{"compound": "trigonal VHfCAs", "space_group": "P-3m1, trigonal", "method": "r2SCAN", "shortest V–C bond length [Å]": 2.13, "shortest Hf–C bond length [Å]": 2.27, "shortest V–As bond length [Å]": 2.53}
{"compound": "rhombohedral silicon hexaboride (SiB6)", "space_group": "R-3m, rhombohedral", "method": "r2SCAN", "B–B nearest-neighbor distance [Å]": 1.73, "shortest Si–B bond length [Å]": 1.98}
{"compound": "monoclinic MnLa2Tl3S6", "space_group": "C2/m, monoclinic", "method": "r2SCAN+rVV10", "shortest Mn–S bond length [Å]": 2.42, "shortest La–S bond length [Å]": 2.86, "shortest Tl–S bond length [Å]": 3.05}
{"compound": "Hf3TiC4", "space_group": "Pm-3m", "method": "r2SCAN", "shortest Hf–C bond length [Å]": 2.29, "shortest Ti–C bond length [Å]": 2.29}